DFT results

SnAuSc2 (space group P21/m) | DFT-r2SCAN | elastic tensor component C44 68.6 GPa | elastic tensor component C55 26.1 GPa | elastic tensor component C66 57.7 GPa | elastic tensor component C15 10.0 GPa | elastic tensor component C25 -5.4 GPa | elastic tensor component C35 9.0 GPa
Zr2Si (space group I4/mmm) | DFT-r2SCAN | avg. Bader vol. (Zr) 16.6 Å^3 | avg. Bader vol. (Si) 25.2 Å^3
Ni5RhSe12 (space group C2/m) | r2SCAN+rVV10 | net magnetic moment μ 0.00 μ_B/atom
Au2Zr2Mg (space group P4/mbm) | DFT-r2SCAN | CIE L* 78 | CIE a* 4 | CIE 1976 b* coordinate -1 | C* value in CIELAB color space 4
Fe3Cr3GeAs2 (space group P-62m) | DFT-r2SCAN | d ln μ/d ln V of the magnetic moment μ 1.19 | K 91.1 GPa
In3ScHo2Te6 (space group C2/m) | r2SCAN+rVV10 | shortest Sc–Te bond length 2.96 Å | shortest Ho–Te bond length 3.05 Å | shortest In–Te bond length 3.34 Å
C18H20N4NiO6 (space group P-1) | r2SCAN+rVV10 | elastic tensor component C45 -2.1 GPa | elastic tensor component C46 -1.0 GPa | elastic tensor component C56 2.7 GPa
SrNiPdGe2 (space group I-4m2) | DFT-r2SCAN | avg. Bader vol. (Sr) 18.0 Å^3 | avg. Bader vol. (Ni) 15.6 Å^3 | avg. Bader vol. (Pd) 20.3 Å^3 | avg. Bader vol. (Ge) 20.3 Å^3